Calculated properties

compound; system; functional; remark; result
isolated slab with 6 metal-atom layers built from bulk P42/nmc Hf0.5Zr0.5O2 in the (101) orientation; indexed on a 3.6 × 3.6 × 5.2 Å cell, Hf and Zr in alternate planes, with 2 H2O taken up on each face, doped with 1 Ti for Hf per 45 Å² cell, dopants in the outermost cation layer at the face with the higher vacuum level before doping; r²SCAN+rVV10; "not checked against measurements; sensitive to the arrangement of H; the k-mesh can miss a band edge"; "ionisation energy (face with the higher vacuum level before doping) 6.86 eV; ionisation energy (face with the lower vacuum level before doping) 6.66 eV; electron affinity (face with the higher vacuum level before doping) 3.06 eV; electron affinity (face with the lower vacuum level before doping) 2.86 eV; calculated band gap (counting any surface states) 3.80 eV"
a free-standing (0001) film of 6 cation layers cut from wurtzite (P63mc) AlN; 2×2 cell, with 1 × (Cl⁻ added on the positive face and H⁺ added on the negative face) per 33 Å² cell, faces named by its polarization as cut; HSE06 on r²SCAN+rVV10 geometries; "not checked against measurements; the film left that phase as it relaxed, and what it became depends on the search; sensitive to the arrangement of H; the k-mesh can miss a band edge"; "ionisation energy (polarization's positive face) 8.34 eV; ionisation energy (polarization's negative face) 4.26 eV; electron affinity (polarization's positive face) 5.15 eV; electron affinity (polarization's negative face) 1.07 eV; calculated band gap (counting any surface states) 3.19 eV"
unsupported 6-cation-layer ZrO2 (-111) slab cleaved from the monoclinic P21/c phase; 2 H2O adsorbed on each face and 2 Al for Zr with 1 V_O, all per 44 Å² cell, dopants in the first cation plane at a face; r²SCAN+rVV10; "not checked against measurements; includes a lasting rearrangement of the host; sensitive to the arrangement of H; the k-mesh can miss a band edge"; "ionisation energy (face near the dopants) 5.88 eV; ionisation energy (far face) 6.61 eV; electron affinity (face near the dopants) 1.67 eV; electron affinity (far face) 2.40 eV; calculated band gap (counting any surface states) 4.21 eV"
freestanding (100)-oriented antipolar Pbca Hf0.5Zr0.5O2 thin film with a thickness of 6 cation layers; 10.0 × 5.2 × 5.1 Å cell setting, Hf/Zr ordered in alternate layers, 1 O removed per 27 Å² of each surface and 2 Cl added per atom removed; one-shot HSE06 on r²SCAN+rVV10 orbitals and geometries; "not checked against measurements; the k-mesh can miss a band edge"; "ionisation energy (mean of both faces) 8.41 eV; electron affinity (mean of both faces) 3.94 eV; calculated band gap (counting any surface states) 4.48 eV"
unsupported 6-cation-layer Hf0.5Zr0.5O2 (001) slab cleaved from the monoclinic P21/c phase; 2×1 cell with Hf and Zr in alternating planes, unpassivated surfaces, 2 Y replacing Hf and 1 O vacancy per 53-Å² cell, dopants in the outer cation layer at the side with the lower vacuum level before doping; one-shot HSE06 on r²SCAN+rVV10 orbitals and geometries; "not checked against measurements; the k-mesh can miss a band edge"; "ionisation energy (face with the higher vacuum level before doping) 8.60 eV; ionisation energy (face with the lower vacuum level before doping) 7.43 eV; electron affinity (face with the higher vacuum level before doping) 3.50 eV; electron affinity (face with the lower vacuum level before doping) 2.33 eV; calculated band gap (counting any surface states) 5.10 eV"
isolated slab with 8 metal-atom layers built from bulk P42/nmc ZrO2 in the (101) orientation; 4 O removed from each face of the 45 Å² slab cell with 2 F added for each one, indexed using cell edges of 3.6, 3.6 and 5.2 Å; r²SCAN+rVV10; "the same calculation in HSE06 missed its lab check; it may have no barrier to the lower form; only metastable; the k-mesh can miss a band edge"; ionisation energy (from the bulk band edge, face with the lower vacuum level) 8.32 eV
suspended 6-cation-layer-thick TiO2 membrane cut parallel to the (101) plane of anatase (I41/amd); unpassivated slab, 2×1 in-plane supercell, 1 Ge in place of Ti per 39 Å², dopants mid-slab; one-shot HSE06 on r²SCAN+rVV10 orbitals and geometries; "not checked against measurements; the k-mesh can miss a band edge"; ionisation energy (mean of both faces) 8.38 eV
unsupported 6-cation-layer ZrO2 (-111) slab cleaved from the monoclinic P21/c phase; clean surfaces, 2 Nd substituting for Zr and 1 O vacancy per 44 Å² cell, dopants in the subsurface (second) cation layer; r²SCAN+rVV10; "not checked against measurements; includes a move of the O vacancy to the surface; the k-mesh can miss a band edge; 4f levels left out"; "ionisation energy (face near the dopants) 6.68 eV; ionisation energy (far face) 6.84 eV; electron affinity (face near the dopants) 2.67 eV; electron affinity (far face) 2.83 eV; calculated band gap (counting any surface states) 4.00 eV"
unsupported 6-cation-layer ZrO2 (-111) slab cleaved from the monoclinic P21/c phase; clean surfaces, 2 Lu substituting for Zr and 1 O vacancy per 44 Å² cell, dopants in the central layers; one-shot HSE06 on r²SCAN+rVV10 orbitals and geometries; "not checked against measurements; the k-mesh can miss a band edge; 4f levels left out"; "ionisation energy (face with the higher vacuum level) 7.59 eV; ionisation energy (face with the lower vacuum level) 7.55 eV; electron affinity (face with the higher vacuum level) 2.61 eV; electron affinity (face with the lower vacuum level) 2.56 eV; calculated band gap (counting any surface states) 4.99 eV"
unsupported 6-cation-layer Hf0.5Zr0.5O2 (-111) slab cleaved from the monoclinic P21/c phase; Hf and Zr in alternate planes, bare, doped with 1 La for Hf and 1 F for O per 44 Å² cell, dopants in the middle layers; one-shot HSE06 on r²SCAN+rVV10 orbitals and geometries; "not checked against measurements; the k-mesh can miss a band edge"; "ionisation energy (face with the higher vacuum level) 7.59 eV; ionisation energy (face with the lower vacuum level) 7.23 eV; electron affinity (face with the higher vacuum level) 2.73 eV; electron affinity (face with the lower vacuum level) 2.37 eV; calculated band gap (counting any surface states) 4.85 eV"
a free-standing (10-10) film of 6 cation layers cut from wurtzite (P63mc) GaN; 2×1 cell, bare, doped with 1 Al for Ga per 33 Å² cell, dopants in the middle layers; r²SCAN+rVV10; "not checked against measurements; the k-mesh can miss a band edge"; "ionisation energy (mean of both faces) 5.94 eV; electron affinity (mean of both faces) 3.92 eV; calculated band gap (counting any surface states) 2.02 eV"
unsupported 6-cation-layer Hf0.5Zr0.5O2 (001) slab cleaved from the monoclinic P21/c phase; 2×1 cell with Hf and Zr in alternating planes, unpassivated surfaces, 2 Dy replacing Hf and 1 O vacancy per 53-Å² cell, dopants in the outer cation layer at the side with the lower vacuum level before doping; one-shot HSE06 on r²SCAN+rVV10 orbitals and geometries; "not checked against measurements; the k-mesh can miss a band edge; 4f levels left out"; "ionisation energy (face with the higher vacuum level before doping) 8.59 eV; ionisation energy (face with the lower vacuum level before doping) 7.46 eV; electron affinity (face with the higher vacuum level before doping) 3.48 eV; electron affinity (face with the lower vacuum level before doping) 2.36 eV; calculated band gap (counting any surface states) 5.11 eV"
unsupported (0001)-oriented slab of 4 cation layers from the P-3m1 hexagonal polymorph of La2O3; Miller indices referred to a 3.9 × 3.9 × 6.1 Å cell, 2×2 surface cell, 1 NH3 adsorbed per 53 Å² cell on each surface; HSE06 on r²SCAN+rVV10 geometries; "not checked against measurements; sensitive to the arrangement of H; the k-mesh can miss a band edge"; "ionisation energy (mean of both faces) 5.26 eV; electron affinity (mean of both faces) 0.75 eV; calculated band gap (counting any surface states) 4.51 eV"